Calculated properties

| Formula | Space group | Case | Theory | Remark | Result |
|---|---|---|---|---|---|
| trigonal V2W | P-3m1 | - | HSE06 | - | density of electronic states g(E) within roughly 0.2 eV on either side of the Fermi level 0.925 states/eV per atom; average electron speed at the Fermi level 4.020 10⁵ m/s |
| tetragonal ScZrZn | P4/nmm | constrained to the ScZrAl lattice | LDA | - | density of electronic states g(E) within roughly 0.2 eV on either side of the Fermi level 1.173 states/eV per atom |
| tetragonal V4Al3 | I4/mmm | - | vdW-DF-cx | - | density of electronic states g(E) within roughly 0.2 eV on either side of the Fermi level 0.627 states/eV per atom |
| tetragonal Ir2ZnGe | P4/mmm | - | r2SCAN-L | - | density of electronic states g(E) within roughly 0.2 eV on either side of the Fermi level 0.398 states/eV per atom |
| tetragonal TaNbAu | P4/nmm | constrained to the TaNbPd lattice | r2SCAN | - | density of electronic states g(E) within roughly 0.2 eV on either side of the Fermi level 0.633 states/eV per atom; ħω_p (directional average) 4.919 eV; unscreened plasma energy in the basal plane 5.106 eV; c-axis Drude plasma frequency 4.522 eV; mean ρ0 × λ over crystal directions 10.85 10⁻¹⁶ Ω m²; ρλ figure of merit for basal-plane transport 9.959 10⁻¹⁶ Ω m² |
| Sc2RuNi | P4/mmm | - | r2SCAN | - | density of electronic states g(E) within roughly 0.2 eV on either side of the Fermi level 0.367 states/eV per atom; average electron speed at the Fermi level 4.651 10⁵ m/s; shear modulus (VRH average) 64.89 GPa; Young's modulus (Voigt–Reuss–Hill average) 167.6 GPa; second-order elastic constant C11 250.5 GPa; second-order elastic constant C12 78.14 GPa |
| WMo2Pt | P4/mmm | - | rev-vdW-DF2 | - | density of electronic states g(E) within roughly 0.2 eV on either side of the Fermi level 0.821 states/eV per atom; average electron speed at the Fermi level 5.955 10⁵ m/s |
| tetragonal WAl3 | P4/mmm | - | r2SCAN+rVV10 | doubtful | density of electronic states g(E) within roughly 0.2 eV on either side of the Fermi level 0.428 states/eV per atom; average electron speed at the Fermi level 6.477 10⁵ m/s |
| trigonal Zr3S4Te2 | P3m1 | - | vdW-DF3-opt2 | - | density of electronic states g(E) within roughly 0.2 eV on either side of the Fermi level 0.273 states/eV per atom |
| CdGeBi2 | I-42d | - | r2SCAN+D3(BJ) | - | density of electronic states g(E) within roughly 0.2 eV on either side of the Fermi level 0.081 states/eV per atom |
| PdNiTe4 | P2/m | - | r2SCAN+D3(BJ) | - | density of electronic states g(E) within roughly 0.2 eV on either side of the Fermi level 0.463 states/eV per atom |
| tetragonal CuO | P4_2/mmc | (100)-plane biaxial strain: +3% | LDA (VWN) | - | density of electronic states g(E) within roughly 0.2 eV on either side of the Fermi level 0.572 states/eV per atom; average electron speed at the Fermi level 2.867 10⁵ m/s |
| orthorhombic ordered Hf0.75Ti0.25Ir | Imm2 | (100)-plane biaxial strain: -0.5% | optB88-vdW | - | density of electronic states g(E) within roughly 0.2 eV on either side of the Fermi level 0.686 states/eV per atom |
| tetragonal CaLaRh2 | P4/mmm | - | HSE03+SOC | doubtful | density of electronic states g(E) within roughly 0.2 eV on either side of the Fermi level 0.409 states/eV per atom; average electron speed at the Fermi level 5.177 10⁵ m/s |
| L12 TiPt3 | Pm-3m | - | LAK | - | density of electronic states g(E) within roughly 0.2 eV on either side of the Fermi level 0.340 states/eV per atom; average electron speed at the Fermi level 2.845 10⁵ m/s |
| trigonal Sc2C | P-3m1 | - | HISS | - | density of electronic states g(E) within roughly 0.2 eV on either side of the Fermi level 0.438 states/eV per atom; average electron speed at the Fermi level 2.909 10⁵ m/s |